Calculated properties

Q: What does LDA give for α-MnTe in P63/mmc (remark: doubtful)?
A: The density of states within about 0.2 eV of the Fermi level is 0.706 states/eV per atom.

Q: What does r2SCAN give for Cu2NF in P-4m2?
A: The density of states within about 0.2 eV of the Fermi level is 0.327 states/eV per atom and the mean Fermi velocity is 3.543 10⁵ m/s.

Task: estimate the PBEsol result for intermetallic RuRh₂Ni in P3m1, #156.
Answer: density of states within about 0.2 eV of the Fermi level 1.445 states/eV per atom, mean Fermi velocity 3.094 10⁵ m/s, Drude plasma energy (mean over directions) 6.378 eV, Drude plasma energy (in the basal plane) 6.631 eV, Drude plasma energy (along c) 5.837 eV and resistivity times mean free path, ρλ (mean over directions) 5.131 10⁻¹⁶ Ω m²

Task: estimate the WC result for intermetallic AuAg in R-3m, #166.
Answer: density of states within about 0.2 eV of the Fermi level 0.271 states/eV per atom and mean Fermi velocity 13.78 10⁵ m/s

Task: estimate the revTPSS result for intermetallic MnFe₂ in P-3m1, #164 (+0.75% isotropic strain within the (10-10) plane).
Answer: density of states within about 0.2 eV of the Fermi level 1.050 states/eV per atom, mean Fermi velocity 3.087 10⁵ m/s, spin polarisation near the Fermi level 52.07 % and largest spin moment on one atom 2.098 μB

Q: What does optB88-vdW give for intermetallic AuCuSn₂ in P-3m1, #164 (uniaxial [0001] strain of +1.5%)?
A: The density of states within about 0.2 eV of the Fermi level is 0.346 states/eV per atom, the mean Fermi velocity is 11.03 10⁵ m/s and the uniaxial stress, positive in tension is 1.359 GPa.

Task: estimate the PBEsol result for tantalum tungsten nitride (TaW₄N₅) in P-6m2, #187 (in the unit cell of TaNb₄N₅).
Answer: density of states within about 0.2 eV of the Fermi level 0.466 states/eV per atom

Task: estimate the LDA result for a two-dimensional structure of VOCl (-2.4% in-plane biaxial strain).
Answer: density of states within about 0.2 eV of the Fermi level 1.052 states/eV per atom, spin polarisation near the Fermi level 99.97 % and largest spin moment on one atom 1.453 μB

Q: What does PBE give for intermetallic CoFe in Cmmm, #65 (pressure: 6 GPa)?
A: The density of states within about 0.2 eV of the Fermi level is 0.765 states/eV per atom, the mean Fermi velocity is 4.073 10⁵ m/s, the spin polarisation near the Fermi level is -58.96 % and the largest spin moment on one atom is 2.631 μB.
In the lab, CoFe (Pm-3m) at ambient pressure shows an ordered moment of 2.8 μB (for Fe, ordered alloy, approximate, neutron diffraction and magnetization).

Task: estimate the PBEsol result for intermetallic WTaCo₆ in P-6m2, #187.
Answer: density of states within about 0.2 eV of the Fermi level 0.959 states/eV per atom and largest spin moment on one atom 0.000 μB

Q: What does LDA give for ordered PbSnSe₁.₅Te₁.₅ in Cm, #8?
A: The density of states within about 0.2 eV of the Fermi level is 0.415 states/eV per atom.

Q: What does LDA give for intermetallic HgZn₂Sn in F-43m, #216?
A: The density of states within about 0.2 eV of the Fermi level is 0.365 states/eV per atom and the mean Fermi velocity is 11.62 10⁵ m/s.

Q: What does PW91 give for intermetallic Fe₂RhCo in Cmmm, #65 (under biaxial strain of +1.5% in the (100) plane, other dimensions fixed)?
A: The density of states within about 0.2 eV of the Fermi level is 0.911 states/eV per atom, the spin polarisation near the Fermi level is -66.98 % and the largest spin moment on one atom is 2.969 μB.

Task: estimate the SCAN result for tin zinc telluride (SnZnTe₂) in R-3m, #166 (pressure: 4 GPa).
Answer: density of states within about 0.2 eV of the Fermi level 0.308 states/eV per atom and mean Fermi velocity 9.201 10⁵ m/s

Q: What does revPBE give for TiPdZn2 in Fm-3m (+0.8% uniaxial strain along [110])?
A: The density of states within about 0.2 eV of the Fermi level is 0.506 states/eV per atom and the mean Fermi velocity is 3.114 10⁵ m/s.

Q: What does r2SCAN give for CsCl-type AgZn (+2.25% shear deformation between [001] and [110])?
A: The density of states within about 0.2 eV of the Fermi level is 0.233 states/eV per atom, the mean Fermi velocity is 14.76 10⁵ m/s, the energy relative to the unstrained cell is 1.019 meV/atom and the shear stress is 1.265 GPa.

Task: estimate the PW91 result for molybdenum hafnium oxide (MoHfO₄) in Cmmm, #65 (pressure: 8 GPa).
Answer: density of states within about 0.2 eV of the Fermi level 0.286 states/eV per atom, spin polarisation near the Fermi level 99.89 % and largest spin moment on one atom 1.676 μB

Q: What does LDA (VWN) give for TiN in Fm-3m (on the lattice of HfN)?
A: The density of states within about 0.2 eV of the Fermi level is 0.542 states/eV per atom and the mean Fermi velocity is 5.808 10⁵ m/s.

Q: What does rev-vdW-DF2 give for lithium silver palladium hydride (LiAg₃Pd₂H₄) in Amm2, #38 (uniaxial [100] strain of -1%)?
A: The density of states within about 0.2 eV of the Fermi level is 0.131 states/eV per atom.

Task: estimate the r2SCAN result for tin mercury sulfide (SnHgS₂) in P4mm, #99.
Answer: density of states within about 0.2 eV of the Fermi level 0.169 states/eV per atom and mean Fermi velocity 8.875 10⁵ m/s

Task: estimate the PBE result for ordered PdGe₀.₄Si₀.₆ in C2/m, #12 (pressure: 6 GPa) (remark: doubtful: the average over energy may be far from the value at the Fermi level itself, and can even change the other way).
Answer: density of states within about 0.2 eV of the Fermi level 0.322 states/eV per atom

Q: What does PW91 give for intermetallic TiCrCo₄ in F-43m, #216 (-0.75% isotropic strain within the (001) plane)?
A: The density of states within about 0.2 eV of the Fermi level is 1.377 states/eV per atom, the spin polarisation near the Fermi level is -18.23 % and the largest spin moment on one atom is 2.761 μB.

Task: estimate the LAK result for Au3Sn in P-6m2 (at 10 GPa).
Answer: density of states within about 0.2 eV of the Fermi level 0.284 states/eV per atom and mean Fermi velocity 12.11 10⁵ m/s

Q: What does MS2 give for Ni2TiAl in Fm-3m?
A: The density of states within about 0.2 eV of the Fermi level is 0.803 states/eV per atom and the mean Fermi velocity is 3.160 10⁵ m/s.